First-principles data

BeHPO4·6H2O (space group P1) | r2SCAN+rVV10 | density: 1.81 g/cm³ | cohesive energy: 4.06 eV/atom
Rb2Fe2OCl6 (space group R-3m) | r2SCAN+U | largest atomic moment: 3.54 μB | magnetisation: 0.00 T | lead of parallel spins over the best other order: -181.5 meV per magnetic atom
GeWO4 (space group I41/a) | r2SCAN | volume: 9.8 Å³ per atom
Li2MgPb (space group F-43m) | r2SCAN | density: 5.03 g/cm³ | cohesive energy: 2.26 eV/atom | states at Fermi level: 0.08 per eV per atom
HgIF (space group P4/nmm) | r2SCAN+rVV10 | volume: 29.0 Å³ per atom
K2CdSn (space group P63/mmc) | r2SCAN | density: 3.58 g/cm³ | cohesive energy: 1.77 eV/atom | states at Fermi level: 0.019 per eV per atom
BaLaBiMnO6 (space group P21) | r2SCAN+U | calculated band gap: 1.42 eV
Lu2CuRuO6 (space group P21/c) | r2SCAN | net moment: 0.00 μB per atom